A self-trapped electron polaron in Sr<sub>2</sub>GaSbO<sub>6</sub> in I4/m was studied in DFT (r2SCAN) (remark: no self-trapped carrier was found), where its trapping energy equals 0.00 eV.